Within DFT (PBEsol), the (10$\bar{1}$0) surface of MoVC$_2$ (molybdenum vanadium carbide) (P$\bar{3}$m1, trigonal) (5.0 Å thin film) is found to have a work function Φ of 4.46 eV. Within DFT (PBEsol), the (100) surface of intermetallic Pd$_8$Au$_3$ (C2/m, monoclinic) (8.5 Å thin film) is found to have a work function Φ of 5.13 eV. The (100) surface of LaCoGe$_3$ (lanthanum cobalt germanide) (I4mm, tetragonal) (6.5 Å thin film) was studied in DFT (PBEsol), where its work function Φ equals 4.05 eV. A Bi-for-Se substitution (Bi$_\text{Se}$) (site 2 of 3) in a sheet of NiTa$_2$Se$_6$ (nickel tantalum selenide) (substituted fraction x = 1/18) was studied in DFT (PBEsol) (remark: doubtful), where its work function Φ equals 4.84 eV. The (11-20) surface of TiPd4Al3 (R-3m) (10.9 Å film) was studied in WC, where its work function Φ equals 4.38 eV. Within vdW-DF3-opt2, the (001) surface of V$_3$SiC (Pnma, orthorhombic) (16.7 Å thin film) is found to have a work function Φ of 4.48 eV. The (110) surface of intermetallic Mg$_2$RhAu (P4/mmm, tetragonal) (9.1 Å thin film) was studied in MS-B86bl, where its work function Φ equals 4.24 eV. The (100) surface of Co$_2$ZrGe$_2$ (cobalt zirconium germanide) (I4/mmm, tetragonal) (5.7 Å thin film) was studied in DFT (PBEsol), where its work function Φ equals 4.52 eV. The (110) surface of ordered YIn$_{0.2}$Al$_{0.8}$ (P4/mmm, tetragonal) (10.1 Å thin film) was studied in SOGGA, where its work function Φ equals 3.34 eV. Within vdW-DF3-opt1, the (10$\bar{1}$0) surface of Cs$_2$BiF$_6$ (cesium bismuth fluoride) (P$\bar{3}$m1, trigonal) (22.4 Å thin film) is found to have a work function Φ of 5.28 eV. The (111) surface of AuCu3-type Tl$_3$Yb (10.9 Å thin film) was studied in r2SCAN+rVV10, where its work function Φ equals 3.75 eV. Within r2SCAN meta-GGA, the (100) surface of intermetallic LaIrPdGa$_2$ (P4/nmm, tetragonal) (4.3 Å thin film) is found to have a work function Φ of 3.46 eV. Within r2SCAN meta-GGA, the (110) surface of intermetallic PdCu$_2$Al (F$\bar{4}$3m, cubic) (8.3 Å thin film) is found to have a work function Φ of 4.81 eV. Within HSE06 hybrid DFT, the (10$\bar{1}$0) surface of intermetallic ScPt$_2$Zn (P6$_3$/mmc, hexagonal) (11.1 Å thin film) is found to have a work function Φ of 4.09 eV. The (110) surface of MnCu2In (Fm-3m) (4.3 Å film) was studied in r2SCAN+rVV10, where its work function Φ equals 4.45 eV. Within PBEsol+SOC, the (001) surface of rock salt PuSb (9.2 Å thin film) is found to have a work function Φ of 3.89 eV. Within r2SCAN+SOC, the (100) surface of Nb$_3$Si$_2$ (niobium silicide) (P4/mbm, tetragonal) (13.4 Å thin film) is found to have a work function Φ of 4.26 eV. The (110) surface of MgPtNiAl (F-43m) (8.5 Å film) was studied in HSE06 hybrid DFT (remark: doubtful), where its work function Φ equals 4.41 eV. The (001) surface of TlNiO$_3$ (thallium nickel oxide) (Pnma, orthorhombic) (10.4 Å thin film) was studied in DFT (PBEsol) (remark: doubtful), where its work function Φ equals 5.80 eV. The (10$\bar{1}$0) surface of intermetallic Nb$_4$W$_3$Mo$_2$ (P$\bar{3}$m1, trigonal) (15.6 Å thin film) was studied in r2SCAN+SOC, where its work function Φ equals 3.94 eV. Within HSE06 hybrid DFT, the (10-11) surface of Ta10Ge7 (P-31m) (8.4 Å film) is found to have a work function Φ of 3.95 eV. Within r2SCAN meta-GGA, the (100) surface of intermetallic MnFeAl$_2$ (I$\bar{4}$m2, tetragonal) (5.4 Å thin film) is found to have a work function Φ of 4.44 eV. Within HSE06 hybrid DFT, the (110) surface of Nb4VC5 (C2/m) (8.8 Å film) is found to have a work function Φ of 3.45 eV. The (111) surface of L12 TiAl3 (Pm-3m) (6.8 Å film) was studied in r2SCAN+rVV10, where its work function Φ equals 4.64 eV.